- Y<sub>4</sub>N<sub>2</sub>STe<sub>2</sub> (space group C2/m, no. 12): DFT (LDA) (remark: doubtful: it includes the strain energy of another functional's geometry) energy of formation -2.0 eV per atom
- BaRhO<sub>6</sub>I (space group P312, no. 149): SevenNet-l3i5 (machine-learned potential) energy of formation -1.2 eV per atom